We ran r2SCAN+rVV10 on an isolated Mo adatom on two pseudomorphic Ag layers grown on Mo(110) (remark: the added element's arrangement is assumed) and found that its dTS(ad–Ag), shortest, lowest-barrier hop is 2.77 angstrom, its height above the topmost atom of the clean surface at the saddle point of the lowest-barrier hop is 2.25 angstrom, its Bader partial charge at the lowest-barrier hop's transition state is 0.36 e and its magnitude of the adatom's Hirshfeld magnetic moment (spin only) at the easiest hop's transition state is 4.68 μB.

When a single Ag adatom on Ag(111) under 3% biaxial compressive strain is calculated with r2SCAN+rVV10, the dTS(ad–Ag), shortest, lowest-barrier hop is 2.66 angstrom, the height above the topmost atom of the clean surface at the saddle point of the lowest-barrier hop is 2.13 angstrom, the Bader partial charge at the lowest-barrier hop's transition state is 0.03 e and the magnitude of the adatom's Hirshfeld magnetic moment (spin only) at the easiest hop's transition state is 0.00 μB.

When a single adatom of Cu on the W(110) substrate capped with one pseudomorphic Ag layer is calculated with r2SCAN+rVV10 (remark: the clean slab's structure differs between functionals; the added element's arrangement is assumed), the shortest interatomic distance to Ag at the equilibrium adsorption site (lowest in energy) is 2.50 angstrom, the had at the global-minimum site (zero at the clean surface's outermost atom) is 1.76 angstrom, the net Bader charge at the lowest-energy adsorption site is 0.04 e and the adatom spin moment magnitude (Hirshfeld) at the preferred adsorption site is 0.00 μB.